formula, symmetry, theory, result
hexagonal Y3Sc3ReTe2, P-62m, DFT-r2SCAN, mean net atomic charge of Y from Bader analysis 1.39 e; mean net atomic charge of Sc from Bader analysis 1.22 e; mean net atomic charge of Re from Bader analysis -4.18 e; mean net atomic charge of Te from Bader analysis -1.84 e
tetragonal Pd3AgAu12, P4/mmm, DFT-r2SCAN, mean net atomic charge of Pd from Bader analysis 0.08 e; mean net atomic charge of Ag from Bader analysis 0.30 e; mean net atomic charge of Au from Bader analysis -0.05 e
tetragonal Hf3Pt12Zn, P4/mmm, DFT-r2SCAN, mean net atomic charge of Hf from Bader analysis 2.00 e; mean net atomic charge of Pt from Bader analysis -0.56 e; mean net atomic charge of Zn from Bader analysis 0.76 e
orthorhombic LaSnGe, Cmcm, DFT-r2SCAN, mean net atomic charge of La from Bader analysis 1.45 e; mean net atomic charge of Sn from Bader analysis -0.51 e; mean net atomic charge of Ge from Bader analysis -0.94 e
tetragonal Hf5Co2Au, I4/mcm, DFT-r2SCAN, mean net atomic charge of Hf from Bader analysis 1.25 e; mean net atomic charge of Co from Bader analysis -1.96 e; mean net atomic charge of Au from Bader analysis -2.31 e
tetragonal Ga2GeBi, I-42d, r2SCAN+rVV10, mean net atomic charge of Ga from Bader analysis 0.26 e; mean net atomic charge of Ge from Bader analysis -0.32 e; mean net atomic charge of Bi from Bader analysis -0.20 e
tetragonal BaAg4Zn4, I4/m, DFT-r2SCAN, mean net atomic charge of Ba from Bader analysis 1.32 e; mean net atomic charge of Ag from Bader analysis -0.37 e; mean net atomic charge of Zn from Bader analysis 0.04 e
orthorhombic Ni2CoS4, Imma, DFT-r2SCAN, mean net atomic charge of Ni from Bader analysis 0.63 e; mean net atomic charge of Co from Bader analysis 0.77 e; mean net atomic charge of S from Bader analysis -0.51 e
orthorhombic ZnSbF7, Imma, DFT-r2SCAN, mean net atomic charge of Zn from Bader analysis 1.56 e; mean net atomic charge of Sb from Bader analysis 3.40 e; mean net atomic charge of F from Bader analysis -0.71 e
orthorhombic Zn2Sn, Imm2, DFT-r2SCAN, mean net atomic charge of Zn from Bader analysis -0.03 e; mean net atomic charge of Sn from Bader analysis 0.05 e
CeNH, F-43m, DFT-r2SCAN, mean net atomic charge of Ce from Bader analysis 2.04 e; mean net atomic charge of N from Bader analysis -1.49 e; mean net atomic charge of H from Bader analysis -0.56 e
C28H40NiO2P2, P-1, r2SCAN+rVV10, mean net atomic charge of Ni from Bader analysis 0.68 e; mean net atomic charge of H from Bader analysis 0.03 e; mean net atomic charge of C from Bader analysis -0.11 e; mean net atomic charge of P from Bader analysis 1.83 e; mean net atomic charge of O from Bader analysis -1.17 e